Simulation summary

Formula, Symmetry, System, Functional, Vacuum work function [eV]
PbZnSc2(110) slab, P4/mmm, 4.9 Å slab, DFT (PBEsol), 3.97
WZrC2, -, "(11-20) slab, thickness t ≈ 9 Å (ordered-cell indices)", DFT (PBEsol), 3.89